Computed values

Crystal & Space group & Theory & Result \\
\hline
C$_{10}$H$_{21}$ClN$_{2}$O & P2$_{1}$ & r²SCAN+rVV10 shifted to the HSE06 gap & refractive index at 589 nm for light polarized nearly perpendicular to the ab plane 1.68; index of refraction for b-polarized light (589 nm) 1.69; principal refractive index at 589 nm (9° from a) 1.72 \\
B$_{3}$Ba$_{3}$FO$_{9}$Zn$_{2}$ & Pnma & r²SCAN shifted to the HSE06 gap & a-axis refractive index at 589 nm 1.73; index of refraction for b-polarized light (589 nm) 1.73; RI at 589 nm (along c) 1.71 \\